Calculated properties

Compound  Symmetry  System  Functional  ΔHf [eV/atom]
orthorhombic Fe2GaAl5  Cmmm, No. 65  spin-paired calculation  DFT (r2SCAN)  -0.20